First-principles data

We ran LDA on layered hexagonal ZnO, held flat, with Ce substituted on 2.08% of cation sites and 2.08% of cation sites left vacant for charge compensation (0 GPa, Zn46CeO48 quasirandom supercell, single configuration) (remark: not checked against measurements) and found that its lattice constant a is 3.369 Å and its lattice constant c is 4.434 Å.

We ran HSE06-D3(BJ)//r2SCAN+rVV10 with a ωB97M-V cluster correction on the reaction N-H* + As(NMe2)3 → N-As(NMe2)2* + HNMe2 (first ligand exchange) on β-Si3N4(0001) surface with 6.0 NH2/nm² and 6.0 NH/nm² (simulation cell of area 1.50 nm²) (remark: r2SCAN+rVV10 missed its lab check on barriers; includes a rearrangement after desorption) and found that its overall barrier (largest rise from any state to a later one, desorption included) is 1.48 eV.

We ran HSE06 on a W substitutional on Hf in polar orthorhombic hafnium(IV) oxide (space group Pca21) (charge -3, spin 1/2, about C1 symmetry, nucleus: W with 5 O at 2.03 to 2.32 Å and 1 Hf at 2.92 Å, part of the defect and with the most spin) (remark: transition-metal guests' couplings missed their lab check; the electron may be partly the host's own; the orbital term is left out, and may be large; the isotropic part lacks core polarization; in a test radical the isotropic part was over 25% off the all-electron value) and found that its axial ¹⁸³W hyperfine coupling b (A∥ = a + 2b) is -24.1 MHz.

When a surface Ga atom (bonded to 3 N, and to C of the adsorbate; 0.1 Å above the adsorbate-free surface's top heavy atom) beside intact adsorbed AlEt3 on bare (10-10) face of GaN (surface coverage 1.01 nm⁻²) is calculated with r2SCAN ΔSCF on r2SCAN+rVV10 geometries (remark: its lab check passed, but had no case like this; its calibration, in a metal, may not carry over; at best metastable, as a reacted form is lower), the core-level Ga 2p3/2 binding energy (from the vacuum level of the adsorbate-free surface, calibrated to one measured line) is 1121.73 eV.

When monolayer NbOCl2 (NbOI2 type) (at +4% strain along the halogen-bridged axis with the other axis held, in a form with the cell's two metals shifted opposite ways, on the polar form's lattice) is calculated with PBEsol (remark: not checked against measurements), the energy relative to the polar form is 5 meV per 8-atom cell.

When an isolated pair of neutral Ta and Hg atoms (lowest electronic state found, relative to the separate atoms) is calculated with scalar-relativistic LDA (remark: not checked against measurements; lacks spin-orbit coupling, which matters here), the interaction energy (2 Å apart) is 3.514 eV, the interaction energy (2.2 Å apart) is 0.795 eV, the interaction energy (2.4 Å apart) is -0.328 eV, the interaction energy (2.6 Å apart) is -0.707 eV and the interaction energy (2.8 Å apart) is -0.756 eV.

When a C atom (bonded to 3 H and C; 2.1 Å above the adsorbate-free surface's top heavy atom; one of 2 alike) of intact adsorbed GaEt3 on clean monoclinic ZrO2(-111) surface (surface coverage 0.75 nm⁻²) is calculated with r2SCAN+rVV10, the shortest bond length C-H is 1.09 Å, the longest bond length C-H is 1.10 Å and the bond length C-C is 1.53 Å.

We ran RPBE on rescaled rev-vdW-DF2 geometries on the (10-10) face of ruthenium with one niobium atom incorporated substitutionally in its first atomic layer (remark: the same calculation in rev-vdW-DF2 missed its lab check on pure metals) and found that its substitution energy (Nb taken from solid Nb, Ru returned to solid Ru) is -0.99 eV and its segregation energy (from the like site 4.6 Å deep, negative if this site is favored) is -0.40 eV.

When the reaction Rh(EtCp)(cod)* + O* → Rh(cod)* + cyclo[C(CH2CH3)CH(O)CHCHCH]* on Rh(100) (cod: 1,5-cyclooctadiene) is calculated with rev-vdW-DF2 (remark: this method missed its lab check; an adsorbed state has a lower form, perhaps behind a barrier; only an estimate, as no saddle converged), the activation barrier from the separately adsorbed reactants is 0.71 eV.

We ran rev-vdW-DF2 on the band of the in-plane vibration of H bonded to three Mo (mixed with the up-and-down vibration of H bonded to three Mo; the higher in wavenumber of 2 such; one mode per cell) at the reacting site before the step C5H5* + H* → CpH (earlier: CpH dissociates at a bond to H) on adsorbate-free Mo(110) (simulation cell of 1.1 nm²) (remark: such values missed their lab check in r2SCAN+rVV10) and found that its harmonic wavenumber is 821 cm-1.

We ran rev-vdW-DF2 on the band of the O-H stretch of OH bonded to Ga and In (one mode per cell) at the reacting site before the step O-H* + Si(OEt)4 → O-Si(OEt)3* + EtOH on a-InGaZnO4 (6.9 OH/nm²) (simulation cell of 1.2 nm²) (remark: one small patch, and a learned potential made the glass) and found that its mean length of the stretching bonds is 0.975 Å.

We ran PBEsol on a single Zr adatom on Hf(0001) (remark: the same calculation in r2SCAN+rVV10 missed its lab check on metal adatoms) and found that its adsorption energy from the free atom (negative if bound) is -5.560 eV.

When Pt(111) with 0.25 ML of adsorbed I is calculated with RPBE (remark: the added element's arrangement is assumed), the work function is 4.46 eV.

We ran rev-vdW-DF2 on an ordered monolayer of the amine C8H19N (R-NH2 → RNH2*, R = octyl) on clean (110) facet of NiAl (remark: this kind of calculation missed its lab check) and found that its packing density with the lowest energy per molecule (out of 3.46 and 4.33) is 3.46 molecules/nm².

When an ordered monolayer of the carboxylic acid C5H10O2 (R-COOH → RCOO* + ½ H2, R = butyl) on bare Ni(111) (4.81 molecules per nm², 1 per cell) is calculated with rev-vdW-DF2, the number of gauche bonds in the tails is 0 per cell, the mean number of bonds to the surface is 2 per molecule and the mean bond length from the molecule's O to the surface's Ni is 1.94 Å.

When the splitting of surface-bound Si3H8 into adsorbed SiH3SiH2SiH2 and one hydrogen adatom on the silicon-terminated (112) face of tetragonal MoSi2 precovered with 8.1 chlorine atoms per square nanometer (A = 1.24 nm²) is calculated with harmonic transition-state theory on optB88-vdW//rev-vdW-DF2 (remark: the same calculation in rev-vdW-DF2 missed its lab check on clean surfaces' barriers; the layer has a lower arrangement that the search missed; the surface itself rearranges; the layer rearranges into a higher form than its reference, and a lower one may exist; may include a further rebuilding of the surface), the log10 of the reaction probability per collision from the gas (300 °C, if the layer doesn't block it) is -14.4.

When substitutional Zr on the Mo site with an adjacent H adatom in freestanding single-layer 2H-MoTe2 is calculated with r2SCAN+rVV10 (remark: the same atoms are lower as another defect; a lower bound, as the guest's own compounds aren't counted; not checked against measurements), the formation energy when neutral (Mo-rich, with Zr from hcp Zr and H from H2 gas) is -0.67 eV and the formation energy when neutral (Te-rich, with Zr from hcp Zr and H from H2 gas) is -1.33 eV.

When a (100) slab of cubic ScN (scandium(III) nitride) (space group Fm-3m) (topmost N site, optimized 1×1 slab, 15.7 Å thick, cut between layers with spacing d = 2.25 Å, Sc + N termination at both top and bottom) is calculated with r²SCAN, the outward displacement from the bulk site is -0.06 Å, the lateral displacement from the bulk site is 0.00 Å, the Bader charge is -1.88 e and the shortest N-Sc distance is 2.19 Å.

When an O atom (bonded to 2 In and 2 Ga; 3.54 Å from the defect) at interstitial H (charge +1; as a hydroxyl; nearest metals Zn at 2.4 Å, Zn at 2.5 Å, In at 2.5 Å, Ga at 2.7 Å and In at 2.7 Å) in amorphous InGaZnO_x (In/Ga/Zn molar ratio 2/1/3) is calculated with LAK on r2SCAN geometries (remark: such values missed their lab check; a learned potential made the glass; includes a lasting rearrangement of the glass), the quadrupole coupling C_Q of ¹⁷O is 2.73 MHz.

We ran r²SCAN on interstitial O near the interface of amorphous HfO2 on amorphous Al2O3 (0.9 Å into the amorphous Al2O3 from interface 2, bonded to 2 O at charge +2, bonded to 2 Al + 2 Hf at charge -2) (remark: one site in one model; the defect moves or rebonds away from this site; not converged with the cell's size; its depth differs with its charge; the same calculation in HSE06 missed its lab check) and found that its effective correlation energy U (charge +1) is -0.36 eV.

When pyridine adsorbed on α-quartz SiO2(10-10) with 7.6 vicinal silanols per nm² (coverage 0.76 per nm², intact) is calculated with r2SCAN+rVV10 (remark: this method missed its lab check), the adsorption energy (negative if bound) is -0.83 eV.

We ran RPBE-D3//r2SCAN+rVV10 on NH2 on chlorinated α-phase Al2O3(0001), terminal Cl density 5.1 nm⁻², bridging OH density 5.1 nm⁻² (coverage 0.73 per nm², reacted: NH3 (with H from the surface, unbound)) (remark: not checked against measurements; other products may be lower) and found that its reactive adsorption energy from the gas (negative if exothermic) is -1.55 eV.

When an N atom (in C6H18N3Si; bonded to 2 C and Si) of reacted SiH(NMe2)3 (split into C6H18N3Si (on Pd) and H (on Pd)) on adsorbate-free Pd(111) (surface coverage 0.95 nm⁻²) is calculated with r2SCAN+rVV10 (remark: other products may be lower), the bond length N-C is 1.45 Å, the bond length N-Si is 1.73 Å and the height above the adsorbate-free surface's top heavy atom is 3.4 Å.

When one impact of a neutral 25 eV Ar atom on Si(100)-(2×1), with one H on each dimer atom, after adding 5.1 HF per nm² (normal incidence, b(F) = 1.55 Å and b(Si) = 1.44 Å, with F 0.4 Å above and Si 0.5 Å below the top, T_s = 0 K) is calculated with r2SCAN molecular dynamics (remark: one trajectory, not a mean), the greatest recoil energy of any of the slab's F atoms is 2.97 eV.